DFT results

Formula  Space group  Case  Functional  Result
magnesium boronitride  P4/mmm  +1.2% uniaxial strain along [110]  r²SCAN  lowest ω_opt(Γ) (< 0 if imaginary) 149.0 cm⁻¹; orientation-averaged phonon thermal conductivity at room temperature 15.37 W/mK; κL perpendicular to c at room temperature 17.50 W/mK; phonon thermal conductivity along the c-axis at room temperature 11.12 W/mK; average κL at room temperature (isotopically pure) 15.78 W/mK
TiAu5  Cmmm  at 20 GPa  BLYP  magnetic moment per atom 0.12 μ_B/atom